Simulation summary

| formula | symmetry | system | functional | remark | result |
|---|---|---|---|---|---|
| amorphous Al2O3 with 7.2 OH per nm² | - | reaction [C2H3O2]* + WF6 → F* + [C2H3O2]WF5* at a full inhibitor layer of acetic acid (bound by AcOH + OH* → C2H3O2* + H2O; 5.4 per nm²), less one molecule per cell,, 1.11 nm² cell, gas at 10 Pa | transition-state theory on rev-vdW-DF2//r2SCAN+rVV10 | not checked against measurements; one patch of a glass that a learned potential made; the reference layer relaxed to a lower form; the slab has a lower form; with estimated vibrations | common logarithm of the forward reaction rate coefficient (per second, from the adsorbed state) at 400 °C 5.5 |
| amorphous Ga2O3 | - | Ga atom (neighbours O at 1.82, 1.82, 1.89 and 1.92 Å; nearest metal Ga at 2.87 Å; 3.89 Å from the defect) at an O vacancy (charge +1; the missing O was bonded to 3 Ga; nearest metals Ga at 1.9 Å, Ga at 2.0 Å, Ga at 2.2 Å, Ga at 3.1 Å and Ga at 3.3 Å) | LAK on r2SCAN geometries | not checked against measurements; a learned potential made the glass; the isotropic part lacks core polarization; this form is never the stable one in HSE06 | ⁶⁹Ga Fermi-contact hyperfine constant 65.5 MHz; smallest-magnitude principal value of the ⁶⁹Ga hyperfine tensor 63.0 MHz; principal value of A(⁶⁹Ga) with the second-largest magnitude 63.4 MHz; ⁶⁹Ga hyperfine tensor eigenvalue of greatest magnitude 70.2 MHz |
| bond scission of adsorbed SiH2CH3 that gives CH3* and SiH2* on the Si-terminated (111) surface of NiSi2 | - | - | r2SCAN+rVV10//rev-vdW-DF2 | the same calculation in rev-vdW-DF2 missed its lab check | E_a from the adsorbed reactant 1.38 eV |
| wurtzite-structure (B4) CoO(0001) with 5.7 bridging OH per nm², standing in for the native oxide of cobalt | - | reaction O-H* + Hf(OiPr)4 → O-Hf(OiPr)3* + iPrOH (Hf(OiPr)4 = tetraisopropoxohafnium), surface cell area 1.40 nm², p = 10 Pa | transition-state theory on HSE06-D3(BJ)//r2SCAN+rVV10 | r2SCAN+rVV10 missed its lab check on sticking probabilities | common logarithm of the rate coefficient for the reverse process (per second) at 250 °C 12.8; log10 of the reaction probability per impingement at T = 250 °C 0.0 |
| β-Si3N4(0001) with surface group densities of 6.0 nm⁻² (OH) and 6.0 nm⁻² (NH) | - | MoO2Br2 adsorbed, surface cell area 1.50 nm² | transition-state theory on rev-vdW-DF2//r2SCAN+rVV10 | not checked against measurements; the slab has a lower form | k_B T² d ln k_des/dT for molecular desorption at 250 °C 0.56 eV; log10 of the molecular desorption rate constant in s⁻¹ at 150 °C 11.3; log10 of the molecular desorption rate constant in s⁻¹ at 250 °C 12.6 |
| amorphous SiO2 bearing 4.1 OH groups per square nanometer | - | Cl atom (in AlCl2; bonded to Al) of the adsorbed product of the step O-H* + AlCl3 → O-AlCl2* + HCl, coverage = 0.69/nm2 | PBEsol ΔSCF on r2SCAN+rVV10 geometries | its lab check passed, but had no case like this; one small patch, and a learned potential made the glass; the surface is metastable, as it has a lower form; the product may have lower forms | Cl 2p3/2 core-level binding energy (CLBE, from the surface's pre-adsorption vacuum level, aligned to one measured peak) 204.71 eV |
| amorphous In-Ga-Zn oxide (In:Ga:Zn = 2:1:1) | - | O atom (bonded to 2 In, 1 Ga and 1 Zn at 1.87 to 2.63 Å), defect-free, quenched sample 4 | LAK on r2SCAN geometries | such values missed their lab check; a learned potential made the glass; the sign means little, as η is near 1 | nuclear quadrupole coupling constant C_Q of ¹⁷O 3.75 MHz |
| a free-standing (111) film of 5 cation layers cut from polar orthorhombic (Pca21) HfO2 | - | polar axis c, bare | one-shot HSE06 on r2SCAN+rVV10 orbitals and geometries | this method missed its lab check; the k-mesh can miss a band edge | ionisation energy from the bulk band edge (polarisation's positive face) 7.04 eV; ionization energy from the bulk VBM at the negative polar surface 9.27 eV |
| single gas-phase pair of neutral F and As atoms | - | lowest-energy spin-unrestricted solution found | scalar-relativistic r2SCAN | - | ⟨S²⟩ value at R = 0.45 Å 2.03; ⟨S²⟩ value at R = 0.5 Å 2.01; ⟨S²⟩ value at R = 0.6 Å 0.00; ⟨S²⟩ value at R = 0.7 Å 2.01; ⟨S²⟩ value at R = 0.8 Å 2.01; ⟨S²⟩ value at R = 0.9 Å 2.01 |
| zincblende AlN with 16.7% La cation substitution | - | 0 GPa, Al40La8N48 quasirandom supercell, single configuration | HSE06 on r2SCAN+rVV10 geometries | not checked against measurements | relative energy with respect to the wurtzite phase 1.4 meV per formula unit |
| gaseous GeH3(OMe) | - | name: methoxygermane | binary-encounter-Bethe (BEB) theory on Hartree-Fock orbitals with an ωB97M-V threshold | not checked against measurements | Maxwellian EII rate coefficient at kT_e = 2 eV 1.5e-16 m³/s; Maxwellian EII rate coefficient at kT_e = 3 eV 1.4e-15 m³/s; Maxwellian EII rate coefficient at kT_e = 5 eV 1e-14 m³/s; Maxwellian EII rate coefficient at kT_e = 10 eV 5.6e-14 m³/s |
| gas-phase abstraction Mo(PhEt)2 + H → Mo(cyclo[C(CH2CH2)CHCHCHCHCH])(PhEt) + H2 | - | PhEt: ethylbenzene | PW6B95-D3(BJ)//ωB97X-D3(BJ) | the same calculation in ωB97M-V missed its lab check on transition metals' reaction enthalpies | enthalpy of reaction at 298 K -12.3 kJ/mol |
| one Ni atom on free-standing nanoporous graphene with a pore made by removing one carbon hexagon, its 6 rim atoms replaced by N | - | - | HSE06+rVV10 on r2SCAN+rVV10 geometries | the same calculation in r2SCAN+rVV10 missed its lab check | E_b at the lowest-energy site, relative to the free atom (positive = bound) 4.12 eV; energy at the global minimum site vs. adatom on the pristine sheet -3.55 eV |
| amorphous In-Ga-Zn oxide (In:Ga:Zn = 5:1:6) | - | O atom (bonded to 4 In; 2.67 Å from the defect) at an O vacancy holding two H (charge +2; as one H on metal and a hydroxyl; the missing O was bonded to 3 In; nearest metals In at 2.0 Å, In at 2.3 Å, In at 2.6 Å, In at 2.9 Å and In at 3.3 Å) | r2SCAN | such values missed their lab check; a learned potential made the glass | nuclear quadrupole coupling constant C_Q of ¹⁷O 2.60 MHz; EFG asymmetry parameter η 0.41 |
| amorphous TiO2 surface bearing 4.1 OH groups per nm² | - | reaction C6H6N* + H2O → aniline + OH* at a full inhibitor layer of aniline (bound by aniline + OH* → C6H6N* + H2O; 2.7 per nm²), surface cell area 1.46 nm² | optB88-vdW//r2SCAN+rVV10 | r2SCAN+rVV10 missed its lab check on layers' densities and losses; a lower path may exist; one patch of a glass that a learned potential made | activation barrier from the adsorbed state 0.52 eV; ΔE_TS (vs. separated reactants) -0.16 eV |
| polar orthorhombic (Pca21) HfO2 with uncompensated vacancies on 1.56% of the O sites | - | stress-free, Hf32O63 cell, uniform polarization reversal with oxygen crossing the cation planes, through Pbcm | r2SCAN | the same calculation in r2SCAN+rVV10 missed its lab check; real films switch at far lower fields | intrinsic switching field from the maximum slope of the energy path, forward 18.1 MV/cm; backward intrinsic coercive field (maximum-slope estimate from the switching path) 18.1 MV/cm |
| HCl attack on a Ga(OH)2(H2O)-PH2 cluster representing GaP with Ga–P bond rupture in aqueous medium | - | extra explicit H2O: 3, etchant: 1 mol/L, preassociated, pathway: metal binds incoming ligand first | ωB97M-V/SMD//B3LYP-D4 | this method missed its lab check; the metal has fewer neighbors than in many solids, so may react far more easily than its film; the metal may hold too few waters; ωB97M-V's barriers on metals are below measured ones | ΔE‡_elec(gas) contribution to ΔG‡ (25 °C) 90.4 kJ/mol; solvation contribution to the Gibbs free energy of activation (implicit solvent, 25 °C) -11.9 kJ/mol; ZPE part of the Gibbs barrier (25 °C) -9.7 kJ/mol; ΔH_therm contribution to ΔG‡(25 °C) -3.5 kJ/mol; entropic contribution (−TΔS‡) to the Gibbs free energy of activation at 25 °C 8.3 kJ/mol |
| clean Ru(0001) surface | - | (tert-butylimido)tris(dimethylamido)tantalum adsorbed on a full inhibitor layer of aniline (bound by aniline → C6H6N* + ½ H2; 1.9 per nm²), surface cell area 1.57 nm² | transition-state theory on r2SCAN+rVV10 | not checked against measurements; with estimated vibrations | k_B T² d ln k_des/dT for molecular desorption at 250 °C 1.04 eV; log10 of the pre-exponential for desorption of the adsorbed molecule without reaction, in s⁻¹, at 250 °C 19.8; log10 of the molecular desorption rate constant in s⁻¹ at 150 °C 7.4; log10 of the molecular desorption rate constant in s⁻¹ at 250 °C 9.8; log10 of the molecular desorption rate constant in s⁻¹ at 350 °C 11.4 |
| gaseous Si(NMe2)2(OiPr) | - | name: bis(dimethylamido)(isopropoxo)silicon | ωB97M-V//ωB97X-D3(BJ) | - | contribution of silicon 3p atomic orbitals to the molecular orbital that loses an electron on vertical ionization 37 %; contribution of silicon 3s atomic orbitals to the molecular orbital that loses an electron on vertical ionization 20 %; contribution of nitrogen 2p atomic orbitals to the molecular orbital that loses an electron on vertical ionization 19 %; contribution of oxygen 2p atomic orbitals to the molecular orbital that loses an electron on vertical ionization 8 %; contribution of carbon 2p atomic orbitals to the molecular orbital that loses an electron on vertical ionization 4 %; contribution of hydrogen 1s atomic orbitals to the molecular orbital that loses an electron on vertical ionization 4 % |
| reaction IrCp(CO)2* → IrCp(CO)* + CO* on Ir(211) | - | - | rev-vdW-DF2 | this method puts whole depositions too far uphill; a pose with a barely broken bond is lower | reaction energy with each species adsorbed separately -0.73 eV |
| Fe (elemental iron) | #229 | shear plane (110), shear direction [1-11], remaining stresses zero | PBEsol | - | energy increase ΔE relative to the unsheared crystal at 1.4% shear strain 0.6 meV per atom; energy increase ΔE relative to the unsheared crystal at 3.5% shear strain 3.7 meV per atom; energy increase ΔE relative to the unsheared crystal at 7% shear strain 14.3 meV per atom; energy increase ΔE relative to the unsheared crystal at 10.5% shear strain 30.9 meV per atom; energy increase ΔE relative to the unsheared crystal at 14% shear strain 51.3 meV per atom; energy increase ΔE relative to the unsheared crystal at 17.5% shear strain 73.4 meV per atom |
| gaseous triplet CuH(SiHCl2)Cl | - | - | ωB97X-D3(BJ) | a species has a lower, rearranged form; a species is a high-lying triplet, not what would really form | molecular dipole moment 2.13 D |
| superlattice intrinsic stacking fault on (1 1 1) with displacement vector 1/3[-1 -1 2] in L12 Al3Sc | - | - | PBEsol | not checked against measurements | stacking fault energy 0.234 J/m² |
| zinc-blende AlP | F-43m | Co on Al's site, charge -1, 3 unpaired electrons, no free-carrier scattering, 1e20 defects/cm³ | r2SCAN + T-matrix and Boltzmann transport | this method missed its lab check on dopants that give free carriers; leaves out scattering by the defect's spin or reorientation | average phonon-defect scattering rate at 1 THz due to the mass difference only 0.051 ns⁻¹; average phonon-defect scattering rate at 1.5 THz due to the mass difference only 0.31 ns⁻¹; average phonon-defect scattering rate at 2 THz due to the mass difference only 1.4 ns⁻¹; average phonon-defect scattering rate at 3 THz due to the mass difference only 22 ns⁻¹; average phonon-defect scattering rate at 4 THz due to the mass difference only 53 ns⁻¹; average phonon-defect scattering rate at 6 THz due to the mass difference only 29 ns⁻¹ |